formula & space group & system & method & remark & result \\
\hline
tetragonal La$_{2}$Ni$_{2}$FeRuAl$_{4}$ & #115 & - & PBEsol & - & calculated density 6.235 g/cc; mean nearest-neighbour distance 2.585 Å; Ru–neighbour distance averaged over the 4 closest atoms 2.452 Å; Fe–neighbour distance averaged over the 4 closest atoms 2.452 Å \\
tetragonal W$_{3}$Si$_{4}$ & #139 & (100)-oriented surface, 6.3 Å film & r2SCAN & - & surface energy σ 3.07 J/m² \\
trigonal Cd$_{4}$Zn$_{4}$Se$_{7}$Te & #156 & - & r2SCAN & - & lattice parameter a 4.189 Å; cell parameter along the c axis 27.85 Å \\
hexagonal Mg$_{3}$RhPd$_{2}$Ga$_{3}$ & #189 & - & r2SCAN & - & near-Fermi-level density of states (DOS, window half-width ≈ 0.4 eV) 0.389 states/eV per atom \\
hexagonal Co$_{7}$Pd$_{3}$ & #187 & iron dopant on a cobalt site (site 3 of 4), 14.3% Fe & r2SCAN & - & lattice parameter a 2.608 Å; cell parameter along the c axis 20.86 Å; mean dopant-site bond length (CN = 12) 2.637 Å; relative change in mean atomic volume 1.065 % \\
ilmenite-type CaSnO$_{3}$ & - & cobalt dopant on a tin site, 1 in 8 & r2SCAN & - & net μ$_{spin}$ per cell 5 μB; maximum site-projected spin moment 3.215 μB \\
chalcopyrite ZnSiAs$_{2}$ & - & nickel dopant on a zinc site, 1 in 8 & HSE06 & - & calculated gap between the highest occupied and lowest unoccupied levels 0.000 eV; net μ$_{spin}$ per cell 2 μB; maximum site-projected spin moment 1.117 μB \\
trigonal NaLiBe$_{2}$P$_{2}$ & #164 & gold dopant on a beryllium site, 1 in 8 & vdW-DF3-opt2 & doubtful: it includes the strain energy of another functional's geometry & substitution energy E$_{sub}$ 1.37 eV \\
monoclinic SnGe$_{2}$SiTe$_{4}$S$_{4}$ & #3 & - & MACE-MPA-0+D3(BJ) (machine-learned potential) & - & shear modulus (VRH average) 13.48 GPa; Young's modulus E in the Hill approximation 34.90 GPa; highest Γ-point phonon frequency of the simulation cell 448.2 cm-1; mixing enthalpy with respect to P-4 SnGe$_{2}$SiTe$_{8}$ and P-4 SnGe$_{2}$SiS$_{8}$ 20.42 meV/atom; ν (Hill average) 0.295; polycrystalline longitudinal sound velocity 3.196 km/s \\
hexagonal Nb$_{2}$Mn$_{3}$Al & #194 & - & PBEsol & - & elastic stiffness coefficient c$_{13}$ 144.4 GPa; elastic stiffness coefficient c$_{33}$ 370.5 GPa; elastic stiffness coefficient c$_{44}$ 81.29 GPa; maximum site-projected spin moment 0.680 μB; ν (Hill average) 0.371; polycrystalline longitudinal sound velocity 6.212 km/s \\
chalcopyrite ZnGeAs$_{2}$ & - & rhodium dopant on a zinc site, 1 in 8 & BLYP & doubtful: it includes the strain energy of another functional's geometry & substitution energy E$_{sub}$ 0.70 eV \\
Nb4NiPt & P4mm & - & LDA & - & near-Fermi-level density of states (DOS, window half-width ≈ 0.4 eV) 0.889 states/eV per atom \\
orthorhombic Zr$_{7}$TaCo$_{2}$Ni$_{2}$ & #35 & - & PBEsol & - & near-Fermi-level density of states (DOS, window half-width ≈ 0.4 eV) 1.119 states/eV per atom; mixing enthalpy with respect to Cmme Ta$_{4}$CoNi and Cmme Zr$_{4}$CoNi 10.16 meV/atom \\
FeCo3Ni3 & R3m & (11-20) surface, 3.7 Å film & optPBE-vdW & - & near-Fermi-level density of states (DOS, window half-width ≈ 0.2 eV) 1.433 states/eV per atom; spin polarization P close to the Fermi level -76.10 %; maximum site-projected spin moment 2.828 μB \\
tetragonal TiS$_{2}$ & #141 & tin dopant on a titanium site, 1 in 8 & r2SCAN & - & lattice parameter a 7.019 Å; cell parameter along the c axis 9.897 Å; mean dopant-site bond length (CN = 6) 2.552 Å; relative change in mean atomic volume 3.258 % \\
tetragonal ScCuOS & #129 & (101)-oriented surface, 9.9 Å film & HSE06 & - & ionization energy 5.07 eV \\
cubic VCo$_{3}$ & #221 & - & HSE06 & - & near-Fermi-level density of states (DOS, window half-width ≈ 0.4 eV) 0.352 states/eV per atom \\
SmNi2Si2 & I4/mmm & - & r2SCAN & - & total magnetic moment per atom 1.21 μB/atom \\
Ta2W2S7Te & P1 & - & v2-sregTM & - & near-Fermi-level density of states (DOS, window half-width ≈ 0.4 eV) 0.448 states/eV per atom \\
Au4Cu5Zn & - & (100) film, about 13 Å thick (on the ordered crystal's own axes), with Hg for the outermost Au & r²SCAN-L & - & workfunction 4.24 eV \\
Fe3Co2PtNi6 & Pmm2 & neutral Fe-on-Pt antisite, 48-atom cell & r2SCAN & - & mean outward displacement of first-shell atoms from the defect site -0.031 Å; greatest distance moved by any host atom 0.072 Å \\
hexagonal Sc$_{2}$TiB$_{6}$ & #191 & (10-10)-oriented surface, 13.9 Å film & PBEsol & - & near-Fermi-level density of states (DOS, window half-width ≈ 0.2 eV) 0.320 states/eV per atom \\
trigonal SrRhO$_{6}$I & #149 & neutral rhodium self-interstitial, 27-atom cell & HSE06 & - & calculated widest band gap in the vicinity of the Fermi level 2.077 eV; calculated gap between the highest occupied and lowest unoccupied levels 0.000 eV; net μ$_{spin}$ per cell 1 μB; maximum site-projected spin moment 0.110 μB \\
tetragonal TiCuSn$_{4}$ & #124 & (101)-oriented surface, 8.4 Å film & HSE06 & doubtful: it includes the strain energy of another functional's geometry & surface energy σ 0.64 J/m² \\